DFT results

PdLaSb (space group No. 186) | r2SCAN | exothermicity of the N2 uptake reaction: 0.52 eV per molecule | relative mass taken up as N2 in the first step: 1.6 %
SnPb2ZnSr3 (space group No. 44) | r2SCAN | exothermicity of the N2 uptake reaction: 0.83 eV per molecule | relative mass taken up as N2 in the first step: 2.2 %
SnPbSr2 (space group No. 38), species: N2, one step: N2 | r2SCAN | exothermicity of the N2 uptake reaction: 0.71 eV per molecule | relative mass taken up as N2 in the first step: 3.7 %
Tc2Nb (space group No. 139) | r2SCAN | exothermicity of the N2 uptake reaction: 3.69 eV per molecule | relative mass taken up as N2 in the first step: 4.9 %